DFT results

1. substrate-free brookite-type TiO₂ film ((010) orientation, 6 cation layers), H₂O adsorbed on both surfaces at 5 per 47 Å² each, indexed to lattice parameters 9.2, 5.4 and 5.1 Å: PBEsol on r²SCAN+rVV10 geometries (remark: not checked against measurements; some molecules are loosely bound and turn easily; sensitive to the arrangement of H) magnitude of the difference between its faces' vacuum levels 0.00 eV